First-principles data

According to MS0, In2PSb (P21/m) has a calculated bandgap energy of 0.00 eV.